Simulation summary

- wurtzite AlN (P63mc), Ga on Al's site next to interstitial H, charge -1, Cs symmetry, atom: the defect's H, with 3 Al as neighbours: r2SCAN on-site force constant (stiffest axis, with all other atoms held) 10.5 eV/Å², on-site force constant (middle axis, with all other atoms held) 10.5 eV/Å², on-site force constant (softest axis, with all other atoms held) 6.83 eV/Å², harmonic zero-point energy with H less that with D 85 meV
- C (Fd-3m), As on C's site next to O on C's site, charge +1, Cs symmetry, atom: the defect's O, with 2 C and 1 As as neighbours: r2SCAN on-site force constant (stiffest axis, with all other atoms held) 45.0 eV/Å², on-site force constant (middle axis, with all other atoms held) 40.4 eV/Å², on-site force constant (softest axis, with all other atoms held) 14.2 eV/Å²